Calculated properties

With r²SCAN+rVV10, we obtain for a (001)-oriented surface of Ga4Sb3As (I-42m) (outermost layer a half-occupied layer of Sb, subsurface 2 Ga) an outward relaxation of surface Sb atoms relative to the slab center of 0.11 angstrom.
Calculations on the (101) surface of FeN2 (Pnnm) (ending in N over Fe) with r²SCAN yield an outward relaxation of surface N atoms relative to the slab center of 0.24 angstrom.
Calculations on Mg on Zn's site next to Sn on In's site in InGaZnO4 (P2/m) (an ordered alloy) with HSE yield a binding energy for Mg_Zn[0] + Sn_In[+] → (Mg_Zn–Sn_In)[+] (positive means attraction) of 0.01 eV.
Calculations on LaInS3 (Pnma) with r²SCAN with HSE06 band edges yield a p-type Fermi-level pinning energy relative to the valence band maximum of 0.29 eV and an n-type pinning energy below the conduction band minimum of 0.08 eV.
With HSE, we obtain for a gallium-on-copper antisite (Ga_Cu) in CuGaTeS (Cc) a (2+/0) thermodynamic transition level above the valence band edge of 0.95 eV and a (2+/0) thermodynamic transition level below the conduction band edge of 0.67 eV.
Calculations on F on O's site in NaBr·2H2O (P21/c) (site 4e at 0.22 0.01 0.72, in the growth that favours it most) with r²SCAN+rVV10 with HSE06 band edges yield a formation energy E_f of the defect with charge +1 for a Fermi level at the top of the valence band of 0.24 eV, a formation energy E_f of the defect with charge 0 for a Fermi level at the top of the valence band of 3.88 eV and a formation energy E_f of the defect with charge -1 for a Fermi level at the top of the valence band of 5.57 eV.
With r²SCAN, we obtain for a neutral Ba vacancy in tetragonal BaTiO3 (P4mm) (Ba-rich) an unrelaxed defect formation energy of 10.22 eV.
Calculations on a (20-1)-oriented surface of CrTi2S6 (C2/m) (outermost layer 3 S, subsurface CrTi2) with r²SCAN+rVV10 yield a cleavage energy per unit area of 20.7 meV/Å² and a mean tensile surface stress (τ11 + τ22)/2 of 0.3 N/m.
Calculations on a (310)-oriented surface of spinel CdIn2S4 (outermost layer a half-occupied layer of InS2, subsurface S) with r²SCAN yield an offset of occupied surface levels above the VB edge of 0.62 eV and a mean tensile surface stress (τ11 + τ22)/2 of 0.6 N/m.
Calculations on a (0001)-oriented surface of alpha-Si3N4 (outermost layer 3 N, subsurface Si3N, from the bulk band edges) with r²SCAN yield an electron affinity (EA) of 1.54 eV. Experiment gives Si3N4 (amorphous) an electron affinity of 2.1 eV.
Calculations on AgGeSbO5 (C2/c) with r²SCAN with HSE06 band edges (remark: only lower bounds) yield a p-type Fermi-level pinning energy relative to the valence band maximum of 0.46 eV and an n-type pinning energy below the conduction band minimum of 0.12 eV.
Calculations on a (10-10)-oriented surface of LiYCu2P2 (P-3m1) (outermost layer a half-occupied layer of LiY, subsurface CuP) with r²SCAN yield a work function φ of 1.99 eV.
Calculations on a tin-on-selenium antisite (Sn_Se) in α-SnSe (Pnma) with HSE yield a (0/−) thermodynamic transition level above the valence band edge of 0.60 eV, a (0/−) thermodynamic transition level below the conduction band edge of 0.45 eV, a (−/2−) thermodynamic transition level above the valence band edge of 0.73 eV and a (−/2−) thermodynamic transition level below the conduction band edge of 0.31 eV.
Calculations on a (10-14)-oriented surface of SrZrN2 (R-3m) (outermost layer N, subsurface SrZr) with r²SCAN yield a theoretical surface bandgap Eg of 0.63 eV.
With r²SCAN, we obtain for the (001) surface of BiPd2O4 (P-1) (ending in half a plane of Pd over BiO) a mean tensile surface stress (τ11 + τ22)/2 of 1.2 N/m.
With r²SCAN, we obtain for a (111)-oriented surface of Heusler YAg2In (outermost layer a half-occupied layer of In, subsurface Ag) an outward relaxation of surface In atoms relative to the slab center of -0.27 angstrom.